Compound  Space group  System  Functional  Result
tetragonal Ca<sub>2</sub>Ni<sub>6</sub>P<sub>5</sub>  I4/mmm  +1.5% uniaxial deformation along [001]  DFT (PBEsol)  lattice parameter a 3.809 angstrom; unit-cell parameter c 23.95 angstrom; ρ<sub>calc</sub> 5.613 g/cc; mean NN distance 2.355 angstrom; shortest Ca nearest-neighbour distance 2.925 angstrom; longest Ca bond length in the first coordination shell 3.037 angstrom
Hf2ZrNbO8  Pmm2  -1% biaxial strain in the (001) plane  DFT (PBEsol)  lattice parameter a 3.520 angstrom; b lattice parameter 3.520 angstrom; unit-cell parameter c 10.24 angstrom; ρ<sub>calc</sub> 8.754 g/cc; mean NN distance 2.047 angstrom; shortest O nearest-neighbour distance 2.028 angstrom